formula & symmetry & case & functional & remark & result \\
\hline
Al$_{2}$SiSe & I$\bar{4}$2d & gap: own, wavelength: 589, thickness: 500 & r²SCAN with independent particles and r²SCANh's gap, where absorption reaches 1 per μm & by direct transitions alone, 0.69 eV above the indirect gap & photon energy at which absorption reaches 1 per μm 2.58 eV \\
manganese indium oxide (Mn$_{2}$In$_{2}$O$_{7}$) & Fd$\bar{3}$m & gap: G0W0, wavelength: 589, thickness: 30 & r²SCAN+rVV10 with independent particles and G0W0's gap, where absorption reaches 1 per μm & by direct transitions alone, 1.22 eV above the indirect gap & photon energy at which absorption reaches 1 per μm 3.38 eV \\
zirconium tin oxide (ZrSnO$_{4}$) & P2/c & - & r²SCAN with independent particles and HSE06's gap, where absorption reaches 1 per μm & by direct transitions alone, 0.18 eV above the indirect gap & photon energy at which absorption reaches 1 per μm 5.43 eV \\
fergusonite LuNbO$_{4}$ & - & - & r²SCAN with independent particles and HSE06's gap, where absorption reaches 1 per μm & by direct transitions alone, 0.18 eV above the indirect gap & photon energy at which absorption reaches 1 per μm 5.41 eV \\
PdSe$_{2}$O$_{5}$ & C2/c & - & r²SCAN with independent particles and HSE06's gap, where absorption reaches 1 per μm & 0.52 eV above the gap & photon energy at which absorption reaches 1 per μm 3.51 eV \\
Cd$_{2}$ZnSe$_{2}$S & Cmc2$_{1}$ & - & an independent-particle absorption spectrum (r²SCAN+rVV10, shifted to G0W0's gap) & - & photon energy at which absorption reaches 1 per μm 2.31 eV; long-wave birefringence by independent particles 0.015; spread of the onset of absorption between polarisations 0.12 eV; long-wave refractive index by independent particles 2.38; electronic permittivity by independent particles 5.66; calculated height of the onset of absorption above the band gap 0.06 eV \\
calcium palladium hydride (Ca$_{2}$PdH$_{4}$) & I4/mmm & gap: own, wavelength: 589, thickness: 500 & r²SCAN with independent particles and HSEsol's gap, where absorption reaches 1 per μm & by direct transitions alone, 0.60 eV above the indirect gap & photon energy at which absorption reaches 1 per μm 1.21 eV \\
tungsten oxide (WO$_{3}$) & P2$_{1}$/c & gap: own, wavelength: 589, thickness: 500 & r²SCAN with independent particles and r²SCANh's gap, where absorption reaches 1 per μm & 0.56 eV above the gap & photon energy at which absorption reaches 1 per μm 3.63 eV \\